Simulation summary

Calculations on monoclinic YGaCl4 (C2/m, No. 12) with DFT-LDA yield a volume of 26.0 Å^3/atom.

Calculations on Ga2GeO5 (Cmcm) with DFT (PBEsol) yield a volume of 10.8 Å^3/atom.